{"formula": "otherwise adsorbate-free Si(001)(2×1)", "case": "band of the Si-Cl stretch of Cl bonded to Si (mixed with the motion of the slab's own bonds; one mode per cell) at the reacting site before the step Cl* + H* → HCl(g) (at the two atoms of one dimer (Si-Cl and Ge-H)), 2.4 nm² per periodic cell", "xc": "PBEsol", "remark": "not checked against measurements; rough, from few k-points", "IR intensity per cell summed over both in-plane directions [km/mol]": 130}
{"formula": "amorphous SiO2 surface with 4.1 OH groups per nm²", "case": "band of the umbrella of CH3 bonded to Si (mixed with the rock of CH3 bonded to N; 2 modes per cell) at the reacting site before the step O-H* + O-SiMe2(NMe2)* → (O)2SiMe2* + HNMe2 (earlier: SiMe2(NMe2)2 binds at O-H and loses NMe2 as HNMe2), 1.5 nm² per periodic cell", "xc": "rev-vdW-DF2", "remark": "not checked against measurements; one small patch, and a learned potential made the glass", "per-cell infrared absorption intensity for light polarized normal to the surface [km/mol]": 21}